Calculated properties

| Crystal | Symmetry | Case | Method | Remark | Result |
|---|---|---|---|---|---|
| ThSi2-type YSi₂ | I4₁/amd, #141 | - | vdW-DF3-opt1 | - | density of states within about 0.4 eV of the Fermi level 0.457 states/eV per atom |
| trigonal MgZrSb₂ | P-3m1, #164 | (10-10)-oriented surface, 14.1 Å thin film | r2SCAN | - | calculated band gap 0.00 eV |
| hexagonal IrCo₆ | P-6m2, #187 | - | HSE06 | - | density of states within about 0.4 eV of the Fermi level 0.416 states/eV per atom; spin polarisation near the Fermi level -24.05 %; largest spin moment on one atom 2.119 μB |
| orthorhombic Cu₂SnTe₃ | Imm2, #44 | (100)-oriented surface, 8.6 Å thin film | r²SCAN+SOC | - | work function 5.09 eV |
| tetragonal La₂ZnIn | P4/mmm, #123 | (110)-oriented surface, 10.6 Å thin film | r²SCAN+SOC | doubtful: the cells may differ in a second way, such as a distortion that only some of them made, so their differences needn't come from the stated change | work function 2.96 eV |
| rhombohedral HfPd₄Al₃ | R-3m, #166 | Hf-site Zr (Zr_Hf), substitution level 1/4 | BEEF-vdW | - | density of states within about 0.4 eV of the Fermi level 0.485 states/eV per atom |
| Au2Al | Fm-3m | (110) surface, 17.0 Å film | PET-OMAD-S (machine-learned potential) | - | surface energy 0.93 J/m2 |
| Fe3Co2Pt3Ni4 | Pmm2 | - | r2SCAN | - | density of states within about 0.4 eV of the Fermi level 0.502 states/eV per atom; spin polarisation near the Fermi level -42.41 %; largest spin moment on one atom 3.369 μB |
| tetragonal Ca₈Y | I4/mmm, #139 | - | SevenNet-0 (machine-learned potential) | - | formation energy 0.05 eV/atom |
| tetragonal RhCu₂Al₃ | P4/mmm, #123 | (101)-oriented surface, 11.4 Å thin film | TM | - | work function 4.38 eV |
| trigonal Ga₃BN₃P | P3m1, #156 | neutral P vacancy (V_P), 32-atom supercell, elemental reference states | PBEsol | - | formation energy 3.91 eV |
| cubic Rb₂AgFeF₆ | Fm-3m, #225 | Ag-site Hg (Hg_Ag), substitution level 1/4 | PBEsol | not the ground state | largest spin moment on one atom 4.026 μB |
| rhombohedral ScGeBiTe₄ | R3m, #160 | free-standing 2D crystal, 1L | rev-vdW-DF2 | - | cleavage energy 0.41 J/m2 |
| monoclinic LaPd₂Sn₂ | C2/m, #12 | (010)-oriented surface, 13.6 Å thin film | v2-sregTM | - | work function 4.01 eV |
| TaIr5 | Cmmm | (010) surface, 5.8 Å film | r²SCAN+rVV10 | - | density of states within about 0.2 eV of the Fermi level 0.877 states/eV per atom |
| trigonal InAl₂PSb₂ | P3m1, #156 | - | PBEsol | - | density of states within about 0.2 eV of the Fermi level 0.047 states/eV per atom; shear modulus (Hill average) 27.20 GPa; Young's modulus (Hill average) 70.17 GPa; elastic constant C11 93.56 GPa; elastic constant C12 36.98 GPa; elastic constant C13 32.33 GPa |